- La2AgSi (lanthanum silver silicide) (Fm-3m): DFT (r2SCAN) electronic density of states near the Fermi level (within about 0.2 eV) 0.927 states/eV per atom, average Fermi velocity 2.525 10⁵ m/s, intraband plasma frequency ωp (isotropic average) 2.889 eV, (ρλ)_avg over directions 21.20 10⁻¹⁶ Ω m²
- Co2GaGe2 (P-3m1): HSE12s+SOC electronic density of states near the Fermi level (within about 0.2 eV) 0.225 states/eV per atom
- intermetallic SrCaPtZn (F-43m): DFT-PBEsol electronic density of states near the Fermi level (within about 0.2 eV) 0.647 states/eV per atom, average Fermi velocity 6.393 10⁵ m/s, Hill shear modulus 19.72 GPa, E_Hill 52.34 GPa, elastic constant C11 71.82 GPa, elastic constant C12 39.73 GPa
- LaNi2Ge2 (I4/mmm): WC electronic density of states near the Fermi level (within about 0.2 eV) 0.824 states/eV per atom
- intermetallic NiRh2Ga3 (P4/mmm): DFT (LDA) electronic density of states near the Fermi level (within about 0.2 eV) 0.486 states/eV per atom
- intermetallic Ta2WCo (Fm-3m): mBEEF electronic density of states near the Fermi level (within about 0.2 eV) 0.543 states/eV per atom, average Fermi velocity 4.345 10⁵ m/s, spin polarisation of the electronic states near the Fermi level 47.23 %, maximum local spin moment 1.440 μB
- intermetallic Sr2PtPd (Fm-3m), lattice parameters set to Ca2PtPd values: hybrid DFT (HSE06) electronic density of states near the Fermi level (within about 0.2 eV) 0.063 states/eV per atom
- iron monoboride (P-6m2): DFT (LDA) electronic density of states near the Fermi level (within about 0.2 eV) 0.429 states/eV per atom, average Fermi velocity 3.698 10⁵ m/s
- intermetallic TiTa2Mo3 (P4/mmm): DFT (r2SCAN) electronic density of states near the Fermi level (within about 0.2 eV) 1.104 states/eV per atom
- TiMo2Si6 (titanium molybdenum silicide) (C222): DFT (r2SCAN) electronic density of states near the Fermi level (within about 0.2 eV) 0.336 states/eV per atom
- intermetallic CoAuAg2 (R3m): HSEsol electronic density of states near the Fermi level (within about 0.2 eV) 0.277 states/eV per atom, spin polarisation of the electronic states near the Fermi level -15.29 %, maximum local spin moment 1.983 μB
- Cu2In2Sb (copper indium antimonide) (P-3m1): r2SCAN+rVV10 electronic density of states near the Fermi level (within about 0.2 eV) 0.394 states/eV per atom
- SrTiSb (I4/mmm), +1% biaxial strain in the (110) plane: r2SCAN+SOC electronic density of states near the Fermi level (within about 0.2 eV) 0.946 states/eV per atom, E_strained − E_unstrained 1.772 meV atom⁻¹, avg. in-plane stress (+ = tension) 0.998 GPa
- Co2PtNi (I4/mmm), -3% biaxial strain in the (100) plane: hybrid DFT (HSE06) electronic density of states near the Fermi level (within about 0.2 eV) 0.453 states/eV per atom, spin polarisation of the electronic states near the Fermi level -56.73 %, maximum local spin moment 2.305 μB, E_strained − E_unstrained 10.44 meV atom⁻¹, avg. in-plane stress (+ = tension) -4.609 GPa
- intermetallic YCuZnAl2 (I4mm): DFT (r2SCAN) electronic density of states near the Fermi level (within about 0.2 eV) 0.347 states/eV per atom, intraband plasma frequency ωp (isotropic average) 5.886 eV, bare in-plane plasma frequency ωp,ab 5.951 eV, intraband plasma frequency ωp (E ∥ c) 5.752 eV, (ρλ)_avg over directions 12.13 10⁻¹⁶ Ω m², basal-plane ρλ 11.93 10⁻¹⁶ Ω m²
- A15 Cr3Pt: DFT (r2SCAN) electronic density of states near the Fermi level (within about 0.2 eV) 1.456 states/eV per atom, Hill shear modulus 68.08 GPa, E_Hill 189.1 GPa, elastic constant C11 420.5 GPa, elastic constant C12 215.0 GPa, elastic constant C44 51.39 GPa
- CsRbCd2Bi2 (P4mm): optB88-vdW electronic density of states near the Fermi level (within about 0.2 eV) 0.148 states/eV per atom
- MoPAs (Cmc21), biaxial ε∥ = -0.75%, (001) plane: DFT (LDA) electronic density of states near the Fermi level (within about 0.2 eV) 0.166 states/eV per atom, E_strained − E_unstrained 1.961 meV atom⁻¹, avg. in-plane stress (+ = tension) -2.693 GPa
- intermetallic RePt5 (Cmmm): SOGGA electronic density of states near the Fermi level (within about 0.2 eV) 1.043 states/eV per atom
- Sc3NbN4 (scandium niobium nitride) (Cmmm): hybrid DFT (HSE06) electronic density of states near the Fermi level (within about 0.2 eV) 0.184 states/eV per atom
- BaAsF (Cmcm), biaxial ε∥ = -1%, (001) plane: DFT-PBEsol (remark: doubtful) electronic density of states near the Fermi level (within about 0.2 eV) 0.157 states/eV per atom
- intermetallic TaMo (Cmme): r2SCAN+SOC electronic density of states near the Fermi level (within about 0.2 eV) 0.675 states/eV per atom, average Fermi velocity 5.865 10⁵ m/s
- intermetallic Mo2PtNi (Pmmm): vdW-DF electronic density of states near the Fermi level (within about 0.2 eV) 0.978 states/eV per atom, average Fermi velocity 3.251 10⁵ m/s
- In2Al2NSb3 (Pmm2): DFT-PBEsol electronic density of states near the Fermi level (within about 0.2 eV) 0.167 states/eV per atom, Hill shear modulus 19.31 GPa, E_Hill 52.42 GPa, isotropic Poisson ratio (VRH) 0.358, Vickers hardness (empirical model) 2.915 GPa, longitudinal wave velocity of the polycrystalline aggregate 4.015 km s⁻¹